Experiment gives KCl (Fm-3m) a band gap of 8.7 eV. According to HSE06@PBE, B2 KCl (space group Pm-3m, no. 221) has a calculated band-gap energy of 6.09 eV.